Simulation summary

formula	symmetry	system	functional	remark	result
neutral Si–O bond hydrolysis in SiH2(GeH3)–OH (SiGe cluster model) in water	-	associative mechanism, in pure water, 3 extra water molecules treated explicitly	PBE0-D3(BJ)/SMD//B3LYP-D4	this method missed its lab check	relative Gibbs energy of the pre-reactive complex (25 °C, separated reactants as zero) 10.0 kJ mol⁻¹; Gibbs energy of the addition intermediate at 25 °C measured from the isolated reactants 87.0 kJ mol⁻¹; ΔGPC relative to isolated reactants (T = 25 °C) 8.9 kJ mol⁻¹
cleavage of CHC* into CH* and a carbon adatom on the Si/Ti-terminated (131) facet of C54-phase TiSi2 (axis convention a < b < c)	-	-	r²SCAN+rVV10//rev-vdW-DF2	not checked against measurements; the surface itself rearranges	energy of reaction with all species adsorbed separately -0.07 eV
interstitial Cl in amorphous In-Ga-Zn oxide (In:Ga:Zn = 5:1:6)	-	at a site where it rests at charge -1 as a chloride ion, with Cl bonded to Zn at 2.45 Å, Zn at 2.53 Å, In at 2.63 Å, In at 2.75 Å, Fermi level at the conduction band minimum, against ½Cl2	HSE	a learned potential made the glass; not checked against measurements; one site in one model	E_form, charge state -1 -0.06 eV
single Pt atom adsorbed on Al(110)	-	-	transition-state theory on RPBE with r²SCAN+rVV10's prefactor	the same calculation in r2SCAN+rVV10 missed its lab check on barriers; the adatom is metastable, as it's lower once it enters or rearranges the surface	rate constant k_hop(25 °C) per path, second easiest direction 7.4e-14 s⁻¹; rate constant k_hop(100 °C) per path, second easiest direction 9.6e-09 s⁻¹; rate constant k_hop(250 °C) per path, second easiest direction 0.0064 s⁻¹; rate constant k_hop(400 °C) per path, second easiest direction 11 s⁻¹
intermediate IM2 in the attack of H2SO4 on Si(OSiH3)2F-OSiH3 (a molecular model of SiO2) leading to Si–O cleavage in water	-	3 further explicit waters, etchant at 1 mol/L, its parts already together, associative path; at this point: adduct	ωB97M-V/SMD//B3LYP-D4	-	Si–O(leaving group) Wiberg bond index 0.42
Si(110) with hydrogen termination	-	reaction Si(SiH3)4(g) + H* → Si(SiH3)3* + SiH4(g) (exchange with a surface group; the two bonds swap partners) at a surface Si atom, periodic cell with a 1.25 nm² cross section	r²SCAN+rVV10	its k-points omit Γ, so the gap may be too wide	calculated thin-slab Eg including surface states prior to reaction 2.07 eV; calculated E_gap (thin slab, incl. surface states, after reaction, any gas product removed) 2.05 eV
Ta4N3	I4/mmm	Cd migration by the interstitial mechanism, vacancy-ordered rock-salt structure	RPBE on r²SCAN geometries	not checked against measurements	migration energy in the (001) plane 3.52 eV; upper bound on the migration barrier for three-dimensional diffusion 4.76 eV; formation energy of the highest transition state for Cd migration, referenced to bulk Cd 11.61 eV
m-ZrO2(-111) (hydroxylated, 4.5 bridging OH per nm²)	-	ordered monolayer of the silanetriol C18H40O3Si (O-H* + R-Si(OH)3 → O-Si(OH)2R* + H2O, R = octadecyl)	r²SCAN+rVV10 on rev-vdW-DF2 geometries	this kind of calculation missed its lab check; the silanes aren't cross-linked; at one density or more, includes a rearrangement of the surface; at one density or more, protons moved, so the layer isn't quite the equation's product	molecular surface concentration (2.25 or 4.51, whichever has the lower energy per molecule) 2.25 molecules/nm²